Calculated properties

## bare amorphous HfO2, tetrakis(dimethylamido)hafnium adsorbed on a full inhibitor layer of (dimethylamino)trimethylsilane (bound by SiMe3(NMe2) → SiC3H9* + C2H6N*; 0.8 per nm²), 1.19 nm² cell, gas at 10 Pa
transition-state theory on optB88-vdW//r2SCAN+rVV10 results
remark: not checked against measurements; one patch of a glass that a learned potential made; with estimated vibrations
log₁₀ of the equilibrium fractional surface coverage of the undissociated molecule at 250 °C, reactions excluded: -4.0

## bare TiN(100), Mo(CO)6 adsorbed on a full inhibitor layer of acetylacetone (enol) (bound by Hacac → C5H7O2* + ½ H2; 3.4 per nm²), 1.78 nm² cell, gas at 10 Pa
transition-state theory on rev-vdW-DF2//r2SCAN+rVV10 results
remark: not checked against measurements; its electronic state is in doubt; with estimated vibrations
log₁₀ of the equilibrium fractional surface coverage of the undissociated molecule at 250 °C, reactions excluded: -10.3